Simulation summary

Task: estimate the MACE-MPA-0 (machine-learned potential) result for arsenic on the tellurium site (site 1 of 2) in Hf₂Se₃Te (#156) (1 in 8) (remark: doubtful: it includes the strain energy of another functional's geometry).
Answer: energy of substitution 1.0 eV

Q: What does PET-OMat-S (machine-learned potential) give for VHg₂Ga (#123)?
A: The bulk elastic modulus is 58 GPa.

Task: estimate the DFT-r2SCAN result for a neutral missing chromium atom in CrRu₅Si₄ (#123) (40-atom cell, from the pure elements) (remark: not the ground state).
Answer: defect formation energy 1.4 eV

Task: estimate the PBEsol+DMFT result for Ba₂CuO₃ (#71).
Answer: maximum dynamically screened moment of a d shell in the paramagnetic state 0.054 μB and largest unscreened (instantaneous) d-shell local moment 0.688 μB

Q: What does r2SCAN+rVV10 give for a sheet of MnNiSTe (R3m) (2 layers) (remark: doubtful)?
A: The mean NN distance is 2.327 angstrom, the distance between the outermost atomic planes is 9.547 angstrom and the average interlayer distance d is 6.298 angstrom.

Q: What does MEAM (force field) give for MnCo3 (R-3m)?
A: The G_VRH is 71.36 GPa, the aggregate Young's modulus Y (VRH) is 190.2 GPa, the c11 is 293.0 GPa, the c12 is 146.7 GPa, the c13 is 129.4 GPa and the c33 is 305.0 GPa.

Q: What does DFT-r2SCAN give for BaSr₂Lu₄O₉ (#146)?
A: The formation energy from the elements is -3.5 eV atom⁻¹.

Task: estimate the DFT-r2SCAN result for Zr₂Ir (101) (#140) (6.4 Å film).
Answer: DOS within ~0.2 eV of EF 1.042 states/eV per atom